{"formula": "Mo(Pd) Σ3 (111)/[1-10] symmetric tilt grain boundary, bcc Mo host with Pd at the boundary", "case": "one solute atom per 0.69 nm²", "xc": "RPBE", "remark": "the same calculation in r2SCAN missed its lab check", "solute binding energy at the most stable site relative to a substitutional site in bulk Mo, negative if bound [eV]": -1.22}
{"formula": "Si at the Mo(110)/TiN(111) coincidence interface with Ti-terminated TiN", "case": "one solute atom per 0.98 nm², matched at 14:13 surface cells, rotated by 0.8°, TiN strained by 0.2% and -2.7%", "xc": "DFT-r2SCAN", "remark": "not checked against measurements; an idealized interface, with no sites tried inside the TiN", "solute binding energy at the most stable site relative to a substitutional site in bulk Mo, negative if bound [eV]": -0.45}